Computed values

Rb₂OsF₂Br₄ [No. 12], point defect Ta_Os, 1 in 4
functional: CAM-B3LYP
calculated gap between filled and empty levels: 4.220 eV
net spin moment of the cell: 7 μB
largest spin moment on one atom: 1.715 μB

Zr2AlC [R-3m]
functional: DFT (LDA)
density of states within about 0.2 eV of the Fermi level: 0.364 states/eV per atom
mean Fermi velocity: 4.484 10⁵ m/s

Nb₈Rh(110) [No. 139], 6.8 Å film
functional: TM
density of states within about 0.2 eV of the Fermi level: 1.182 states/eV per atom

Al₂PAs [No. 166], point defect Sb_As, 12.5% Sb
functional: DFT-PBEsol
density of states within about 0.4 eV of the Fermi level: 0.317 states/eV per atom

BaPt₄In₆(001) [No. 121], 10.0 Å film
functional: r2SCAN+SOC
work function: 4.14 eV

Fe₂Co₃Pt₄(001) [No. 12], 22.5 Å film
functional: DFT (r2SCAN)
density of states within about 0.2 eV of the Fermi level: 0.562 states/eV per atom
spin polarisation near the Fermi level: -52.71 %
largest spin moment on one atom: 3.343 μB

SnSiGe₂ [No. 44]
functional: HSE12
calculated band gap: 0.46 eV

Ge₂Si₃ [No. 119], point defect Sn_Si (site 2 of 3), 1 in 18
functional: DFT (r2SCAN)
substitution energy: 0.49 eV

BaGe₂Sb₂ [No. 12]
functional: DFT-PBEsol
shear modulus (Hill average): 26.56 GPa
Young's modulus (Hill average): 66.54 GPa
Poisson's ratio (Hill average): 0.253
longitudinal speed of sound in a polycrystal: 3.655 km/s
transverse speed of sound in a polycrystal: 2.103 km/s
elastic Debye temperature: 226.1 K

Hg4Se3Te [Pmn21], neutral Hg vacancy (site 1 of 3), 32-atom cell, from the pure elements
functional: PET-OMat-S (machine-learned potential)
formation energy: 1.54 eV

TiF, point defect Br_F in a sheet, 1 in 18
functional: hybrid DFT (HSE06)
work function: 3.81 eV

Al₆Ge₅ [No. 167], point defect Pb_Ge (6-fold site), 1 in 20
functional: DFT-PBEsol
substitution energy: 0.89 eV

ZrGe(001) [No. 62], 5.4 Å film
functional: DFT (r2SCAN)
work function: 4.04 eV

Hf₃ZrSe₄Te₄ [No. 156], point defect Sb_Te (site 2 of 4), 1 in 12
functional: r2SCAN+D3(BJ)
lattice constant a: 3.839 Å
lattice constant c: 26.11 Å
mean distance from the doped site to its 3 nearest neighbours: 2.885 Å
change in volume per atom: -0.455 %

Sn₂Si₅C(010) [No. 8], 9.6 Å film
functional: r2SCAN+SOC
density of states within about 0.2 eV of the Fermi level: 0.211 states/eV per atom

NiAs-type SnCu [No. 194], point defect As_Cu, 6.25% As
functional: HSEsol
density of states within about 0.4 eV of the Fermi level: 0.300 states/eV per atom

Sr₂MgSn [No. 225]
functional: TM
remark: doubtful: it includes the strain energy of another functional's geometry
formation energy: -0.44 eV/atom

In9GaSn2 [Pmmm]
functional: PET-OMAD-S (machine-learned potential)
remark: doubtful: it relaxed to a cell whose proportions differ from the given one's by over 8%
volume: 25.2 Å³/atom

Zr₃Ru₄Ga [No. 166], point defect Si_Ga, 1 in 4
functional: r2SCAN-L
remark: doubtful: it includes the strain energy of another functional's geometry
substitution energy: -0.12 eV

NiCu₃(110) [No. 123], 8.8 Å film
functional: DFT-PBEsol
density of states within about 0.2 eV of the Fermi level: 0.694 states/eV per atom

NbTeSeI₂ [No. 12]
functional: HSE06+D3
calculated band gap: 1.36 eV

MgTe [R-3m], sheet, 1 layer
functional: TASK
ionization energy: 6.38 eV

Cu2InAlTe4 [I-42m], (100) surface, 9.1 Å film
functional: DFT-PBEsol
ionization energy: 4.59 eV

Al8Sb3P5 [C2]
functional: SevenNet-0 (machine-learned potential)
highest zone-centre vibration of the computed cell: 419.2 cm⁻¹
energy of mixing from AlP and AlSb in the P42/mnm structure: 68.42 meV/atom

MnAlB [C2/m]
functional: hybrid DFT (HSE06)
calculated band gap: 0.65 eV

Co₂B [No. 140], point defect P_B, 12.5% P
functional: PBEsol+DMFT
largest lasting moment of a d shell in the paramagnet: 0.478 μB
largest instantaneous moment of a d shell: 1.502 μB

CuHg₂GaTe₄ [No. 121]
functional: hybrid DFT (HSE06)
calculated widest gap near the Fermi level: 0.550 eV
calculated gap between filled and empty levels: 0.550 eV

Cd₂ZnSSe₂ [No. 6], point defect Te_Se (site 3 of 4), 1 in 8
functional: hybrid DFT (HSE06)
substitution energy: 0.59 eV

MgCdPbHgSe₄ [No. 82]
functional: hybrid DFT (HSE06)
formation energy: -0.69 eV/atom

PbClBr [Pnma], Bi substituting for Pb, 1 in 8
functional: DFT (r2SCAN)
substitution energy: 2.19 eV

CsKMgPb [P21/m]
functional: DFT (LDA)
remark: doubtful: it includes the strain energy of another functional's geometry
formation energy: -0.17 eV/atom

Sc₂Ni₃Si [No. 194]
functional: DFT (r2SCAN)
density of states within about 0.4 eV of the Fermi level: 0.561 states/eV per atom